9R Li (R-3m), (0001) top surface, current in that plane and perpendicular to [11-20], single crystal with fully diffuse surfaces by r2SCAN + a Boltzmann size-effect model (remark: not checked against measurements) -> square-wire resistivity at 295 K and 5 nm linewidth 32.1 μΩ·cm, square-wire resistivity at 295 K and 10 nm linewidth 20.3 μΩ·cm, square-wire resistivity at 295 K and 20 nm linewidth 14.5 μΩ·cm